Computed values

At the DFT-PBEsol level, Ba4Ca2HfO8 in I4/mmm (remark: doubtful: the cell and its end members may not have kept one structure) shows an alloy formation enthalpy from the Fm-3m parent compounds Ba6HfO8 and Ca6HfO8 of 109.9 meV atom⁻¹.